First-principles data

GGA-PBE predicts that fluorite cadmium difluoride(111) (9.5-Å-thick slab) has a computed band gap Eg of 3.07 eV. Experiment gives bulk CdF2 (cubic fluorite, Fm-3m) a band gap of 8.0 eV.

r²SCAN predicts that a neutral Ag monovacancy (V_Ag) (13-fold site) in Ag2NiSn (P4/nmm) (32-atom simulation cell) has a density of states within about 0.4 eV of the Fermi energy of 0.455 states/eV per atom.